[r²SCAN] cubic perovskite CaO₃Sn in Pm3̄m, No. 221 (remark: doubtful): hole mass (harmonic mean over directions) = 1.035 m_e
[PBE] O₆PbSn₂Sr in I4̄2m, No. 121, uniaxial strain ∥ [001]: +1%: volume = 13.9 Å³/atom
[r²SCAN] MoO₆W in Fm3̄m, No. 225, -1.2% (001) biaxial strain: volume = 13.4 Å³/atom
[PBE] Heusler MnCo2Ga in Fm-3m: volume = 11.7 Å³/atom